Computed values

* InGaZnO4 in the amorphous phase, H atom (neighbours Ga at 1.57 Å (which has 3 O); nearest O at 2.46 and 2.60 Å) at an O vacancy holding one H (charge 0; as H on metal; the missing O was bonded to 2 In and 1 Ga; nearest metals Ga at 2.1 Å, Ga at 2.3 Å, In at 2.5 Å, In at 2.7 Å and In at 3.4 Å): r²SCAN (remark: a learned potential made the glass; it may ionize in a larger cell; this form is never the stable one in HSE06) s-orbital spin population in the atom's PAW sphere 0.005 electrons